compound & symmetry & case & method & remark & result \\
\hline
amorphous indium gallium zinc oxide with an atomic ratio of In:Ga:Zn = 10:1:1 & - & random atom, defects: none & r2SCAN ΔSCF & not checked against measurements; a learned potential made the glass & O 1s ⟨ΔEb⟩ over 56 sites (zero at the mean O binding energy of the film without defects) 0.03 eV; O 1s core-level shift (CLS) from the mean O 1s BE of the defect-free film, minimum across 56 sites -0.81 eV; O 1s chemical shift with respect to the average O 1s binding energy in the defect-free film, highest of 56 sites 1.23 eV; site-to-site variation (1σ) in the O 1s core-level shift across 56 sites 0.37 eV; site-averaged oxygen 1s core-electron binding energy shift (ΔCEBE) for the 5 sites bonded to 2 indium and 1 gallium atoms, relative to the oxygen mean in the defect-free film 0.22 eV; site-averaged oxygen 1s core-electron binding energy shift (ΔCEBE) for the 3 sites bonded to 2 indium and 1 zinc atoms, relative to the oxygen mean in the defect-free film -0.25 eV \\
amorphous In-Ga-O with In:Ga = 1:5 & - & In atom (bonded to 6 O; 2.59 Å from the defect) at interstitial H (charge +1; as a hydroxyl; nearest metals Ga at 2.5 Å, In at 2.6 Å, Ga at 2.6 Å, Ga at 2.7 Å and In at 2.8 Å) & DFT-r2SCAN & not checked against measurements; a learned potential made the glass; without the cell's charged background, about 0.2 eV higher per unit of positive charge; with the core hole its sign may differ & initial-state In 1s binding energy relative to the average for indium in the defect-free film 0.52 eV; In 1s BE shift (initial state only, same atom, defective minus pristine) 0.48 eV \\
IrO2 & P42/mnm & K_Ir, rich limits from the elemental reference phases or the onset of spontaneous vacancy formation, neglecting secondary compound phases & RPBE on r2SCAN geometries & not checked against measurements & K impurity formation energy in the Ir-rich limit, referenced to bulk K 2.08 eV; K impurity formation energy in the O-rich limit, referenced to bulk K 0.25 eV \\
rock salt AlN with In on 8.33% of the cation sites and La on 8.33% of the cation sites & - & stress-free, one quasi-random Al40In4La4N48 cell & DFT (LDA) & not checked against measurements & lattice parameter a 4.227 Å \\